DFT results

Within scalar-relativistic r2SCAN, an isolated pair of neutral B and Ar atoms (lowest electronic state found) is found to have an E(next) − E(lowest) for the electron configurations found at R = 0.25 Å of 0.29 eV, an E(next) − E(lowest) for the electron configurations found at R = 0.3 Å of 0.36 eV, an E(next) − E(lowest) for the electron configurations found at R = 0.35 Å of 0.67 eV, an E(next) − E(lowest) for the electron configurations found at R = 0.4 Å of 0.73 eV, an E(next) − E(lowest) for the electron configurations found at R = 0.45 Å of 0.58 eV and an E(next) − E(lowest) for the electron configurations found at R = 0.5 Å of 0.17 eV. Within rev-vdW-DF2, Mo-site Zr paired with a neighbouring S vacancy in free-standing ML 2H-MoS2 (remark: a lower bound, as the guest's own compounds aren't counted; not checked against measurements) is found to have an E_form (neutral, Mo-rich, hcp Zr reservoir) of 1.04 eV and an E_form (neutral, S-rich, hcp Zr reservoir) of -0.30 eV. the gas-phase dissociative electron attachment e⁻ + GeMe3Br → GeMe3⁻ + Br was studied in CCSD(T)//ωB97X-D3(BJ) (remark: not checked against measurements), where its thermochemical threshold Eth(0 K) equals 2.62 eV. Within PBEsol ΔSCF on r2SCAN geometries, the V_O-N_O complex in rutile GeO2 (charge -1, atom: Ge with 1 N at 1.80 Å and 4 O at 1.82 to 1.90 Å, 1.8 Å from the defect) (remark: such values missed their lab check) is found to have a Ge 2p binding energy shift with respect to the pristine bulk of -0.70 eV. Within ωB97M-V/SMD//B3LYP-D4, the aqueous reaction with reactants HF and SiF(NHSiH3)3 and products SiF2(NHSiH3)2 and SiH3(NH2) (undissociated solutes at 1 mol L⁻¹ in pure water, no explicit solvent molecules) (remark: checked against only a few measurements; the continuum hydrates HF too weakly) is found to have a ΔG of reaction (25 °C) of -67.5 kJ mol⁻¹ and a ΔE_rxn (electronic) of -60.4 kJ mol⁻¹. An O atom (bonded to 1 In, 2 Ga and 1 Zn; 2.68 Å from the defect) at interstitial H (charge +1; as a hydroxyl; nearest metals Ga at 2.4 Å, In at 2.7 Å, In at 2.7 Å, Ga at 2.9 Å and Ga at 3.1 Å) in amorphous In-Ga-Zn oxide (In:Ga:Zn = 4:1:1) was studied in HSE06 on r2SCAN geometries (remark: such values missed their lab check; a learned potential made the glass), where its C_Q (e²qQ/h) of ¹⁷O equals 4.54 MHz. the reaction H2* + Cl* → HCl* + H* on Cu(111) was studied in rev-vdW-DF2, where its dTS(H–H) of the breaking bond equals 1.08 Å, its r(H···Cl) of the newly forming bond in the transition structure equals 1.59 Å, its magnitude of the imaginary frequency at the transition state in the rigid-slab approximation equals 866 cm^-1, its net Bader charge on the adsorbate in the activated complex equals -0.46 e and its E_ZPE(TS) − E_ZPE(IS) equals -0.05 eV. Within GGA-PBEsol, Ir on Ni's site in NiSi2 (space group Fm-3m) (remark: not checked against measurements) is found to have a hydrostatic strain-induced shift in formation energy at ΔV/V = -1.5% of 88 meV, a hydrostatic strain-induced shift in formation energy at ΔV/V = +1.5% of -82 meV, a formation energy shift under -2% in-plane biaxial strain on (001) of 74 meV, a formation energy shift under +2% in-plane biaxial strain on (001) of -63 meV, a ΔEf at -1% strain under uniaxial stress along [100] of 10 meV and a ΔEf at +1% strain under uniaxial stress along [100] of -9 meV. a free-standing (111) film of 5 cation layers cut from cubic P-43m ZrO2 (with 2 × (O replaced by 2 F) on each face per 45 Å² cell) was studied in LDA on r2SCAN+rVV10 geometries (remark: not checked against measurements; the film left that phase as it relaxed, and what it became depends on the search), where its surface excess energy per unit area, averaged over the top and bottom surfaces and referenced to the crystal and free HF and H2O at 0 K equals -0.201 J m-2, its E_rel w.r.t. bulk monoclinic P21/c, HF(g) and H2O(g) at 0 K equals 8.6 meV per cation and its magnitude of the vacuum potential step across the slab equals 0.00 eV. Interstitial O next to interstitial O in β-Ga2O3 (space group C2/m) (in its lowest form at each charge) was studied in DD-r2SCAN (remark: not checked against measurements), where its lowest principal elastic dipole moment at charge -2 and EF = Ev (positive sign: defect expands the lattice) equals 7.9 eV, its median eigenvalue of Pij for q = -2 and EF = Ev (positive = lattice expansion) equals 18.8 eV and its largest elastic dipole eigenvalue at charge -2, Fermi energy at the valence-band maximum (positive if the lattice expands) equals 28.3 eV. the decomposition of CH3CNCH3* to CH3NCCH2* and H* on the Sc/Si-terminated (010) surface of ScSi indexed with c < a < b was studied in r2SCAN+rVV10//rev-vdW-DF2 (remark: the same calculation in rev-vdW-DF2 missed its lab check; the program warned about an electronic state), where its energy barrier for the surface reaction from the adsorbed initial state equals 0.80 eV. The reaction pyrrole → NC4H4* + H* (by N-H scission) on bare W(110) (1.13 nm² cell, gas at 10 Pa) was studied in transition-state theory on r2SCAN+rVV10 (remark: this method missed its lab check on sticking probabilities; with estimated vibrations), where its log10 A (s⁻¹), reaction from the adsorbed state, 250 °C equals 13.5 and its log10 of the rate constant from the adsorbed state in s⁻¹ at 250 °C equals 6.0. The band of the antisymmetric C-H stretch of CH3 bonded to C (2 modes per cell) at the reacting site after the step Si-H* + Si(nPr)Cl3 → Si-Si(nPr)Cl2* + HCl on Si(100)-(2×1), with one H on each dimer atom (1.2 nm² cell) was studied in r2SCAN+rVV10 (remark: not checked against measurements; this method's intensities are noisy on Si and Ge, and weak ones by twofold or more; the product may have lower forms), where its IR band intensity per simulation cell (electric field along the surface normal) equals 13 km/mol. The reaction O-H* + SiH3(NiPr2) → O-SiH2(NiPr2)* + H2 (SiH3(NiPr2) = (diisopropylamino)silane) on OH-terminated amorphous SiO2 (4.1 OH nm⁻²) (1.45 nm² supercell, gas pressure 10 Pa) was studied in transition-state theory on HSE06-D3(BJ)//r2SCAN+rVV10 (remark: r2SCAN+rVV10 missed its lab check on sticking probabilities; one patch of a glass that a learned potential made; the adsorbed and transition states count from slightly different forms of the surface; the slab has a lower form; with estimated vibrations), where its log₁₀ of the net reaction rate per surface site (s⁻¹) at 150 °C, side reactions ignored equals -10.4, its log₁₀ of the net reaction rate per surface site (s⁻¹) at 250 °C, side reactions ignored equals -8.9, its log₁₀ of the net reaction rate per surface site (s⁻¹) at 350 °C, side reactions ignored equals -7.9 and its log₁₀ of the net reaction rate per surface site (s⁻¹) at 450 °C, side reactions ignored equals -7.2. Within RPBE//r2SCAN+rVV10, the reaction Ru(chd)(CO)3 → RuC9H8O3* (in which its C bonds to the surface's N; Ru(chd)(CO)3 = tricarbonyl(1,3-cyclohexadiene)ruthenium) on bare TiN(100) surface (supercell area of 1.16 nm²) (remark: r2SCAN+rVV10 missed its lab check on barriers; a structure isn't fully relaxed) is found to have an activation barrier from the adsorbed state of 1.00 eV and a transition-state energy referenced to the reactants at infinite separation of 1.68 eV. A Ga atom (bonded to 5 O; 2.50 Å from the defect) at an O vacancy (charge +2; the missing O was bonded to 3 In and 1 Ga; nearest metals In at 2.3 Å, In at 2.3 Å, Ga at 2.5 Å, In at 2.6 Å and In at 3.4 Å) in amorphous In-Ga-Zn-O (In:Ga:Zn = 5:1:3) was studied in HSE06 on r2SCAN geometries (remark: such values missed their lab check; a learned potential made the glass), where its ⁷¹Ga quadrupole coupling C_Q (eQV_zz/h) equals 19.2 MHz. Within RPBE//r2SCAN+rVV10, the reaction 1/2 I2(g) → I(surface) on clean Al(110) surface after uptake of 8.9 I atoms/nm² (cell area 0.90 nm²) (remark: r2SCAN+rVV10 missed its lab check; a rebuilt layer, which a real surface needn't reach) is found to have a mean energy change of the reaction on going from zero to this coverage of -1.01 eV and an average ΔE of reaction over the coverage range from 6.7 per nm² to the present coverage of -0.92 eV. Within HSE06-D3(BJ)//r2SCAN+rVV10, the etch reaction ZrF4(s) + 4 HI(g) → ZrI4(g) + 4 HF(g) of crystalline ZrF4 (space group C2/c) (remark: only r2SCAN+rVV10 has a lab check's verdict) is found to have an overall reaction energy, normalized per atom removed of 3.02 eV. missing O atom with 2 H atoms added, near the boundary of amorphous Al2O3 on amorphous SiO2 (distance from interface 1 into the amorphous Al2O3: 1.2 Å) was studied in HISS (remark: one site in one model; the defect moves or rebonds away from this site; not checked against measurements), where its total detachment energy of 2 H to free atoms at unchanged charge state +1 equals 3.70 eV. Within r2SCAN-D4//ωB97X-D3(BJ), the gas-phase dissociative ionization e⁻ + AlMe2(AsH3) → AlMe2 + AsH3⁺ + 2 e⁻ (remark: not checked against measurements) is found to have a thermochemical threshold Eth(0 K) of 10.09 eV. Within ωB97M-V/SMD//B3LYP-D4, the first transition state in the aqueous cleavage of the Si-H bond of Si(SiH3)F2-H (a cluster model of silicon) by F⁻ (3 further explicit waters, etchant at 1 mol/L, associative path; at this point: Si-F forms and Si-O forms) is found to have a WBI of the Si–H bond to the leaving group of 0.86, a charge of the central Si in Knizia's intrinsic atomic orbital scheme of 1.33 e and an IAO-derived partial atomic charge on the H being displaced of -0.21 e. The reaction HfCpCl3 → Hf(C5H5)Cl2* + Cl* (HfCpCl3 = trichloro(cyclopentadienyl)hafnium) at a full inhibitor layer of aniline (bound by aniline → C6H6N* + ½ H2; 1.9 per nm²) on bare Ru(0001) slab (1.57 nm² supercell, gas pressure 10 Pa) was studied in transition-state theory on rev-vdW-DF2//r2SCAN+rVV10 (remark: not checked against measurements; an unconfirmed saddle; the inhibitors move aside, over an unknown barrier; with estimated vibrations), where its log10 of the rate constant from the adsorbed state in s⁻¹ at 250 °C equals -2.9. Within PBE0-D3(BJ)//ωB97X-D3(BJ), the gas-phase dissociation MoCl3(NCMe)2 → MoCl2(NCMe)2 + Cl (NCMe: acetonitrile) (remark: not checked against measurements) is found to have a BDE at 0 K of 3.40 eV. zirconium-doped wurtzite AlN (6.25% of the cation sites) with 2.08% compensating cation vacancies ((0001) thin film under -2% biaxial strain, one quasirandom Al44Zr3N48 supercell) was studied in DFT-LDA (remark: not checked against measurements), where its κ⊥ (static, perpendicular to c, fixed strain) equals 8.48 and its ε33^S (static) equals 12.28.